According to DFT (r2SCAN), an H interstitial near where SiO2 meets the (1-100) face of GaN (within amorphous SiO2, 3.3 Å off interface 1, attached to 1 O in charge state q = +1, to 1 Si in charge state q = -1) (remark: one site in one model; its depth differs with its charge; the same calculation in HSE06 missed its lab check) has an effective correlation energy U_eff at charge state 0 of -2.99 eV. At the rev-vdW-DF2 level, the reaction Rh(EtCp)(CO)2* → Rh(EtCp)(CO)* + CO* on Rh(111) precovered with 7.6 CO per nm² (cell cross-section 1.57 nm^2) shows a stretched Rh-C bond length in the TS geometry (bond breaking) of 2.56 angstrom, a magnitude of the TS imaginary frequency with the slab atoms held fixed of 97 1/cm, a Bader charge on the adsorbate in the transition state (net) of 0.38 e and a ZPE correction to Ea,fwd of 0.00 eV. According to DFT (r2SCAN), O interstitial in 3:2:1 (In:Ga:Zn) amorphous In-Ga-Zn oxide (at a site where it sits at charge 0 as a peroxide ion, one O bonded to In at 2.13 and 2.27 Å, the other O to In at 2.23, 2.25 and 2.34 Å, EF at the CBM, referenced to ½O2) (remark: a learned potential made the glass; not checked against measurements, and a related check on crystals missed; one site in one model) has a formation energy in charge state -2 of -0.81 eV. According to DFT-PBEsol, layered hexagonal (held flat) ZnO with Ca on 8.33% of the cation sites (clamped to the wurtzite phase's (0001) plane at -1% biaxial strain, one quasi-random Zn44Ca4O48 cell) (remark: not checked against measurements) has a total energy relative to the wurtzite-structure film of 261.3 meV per formula unit.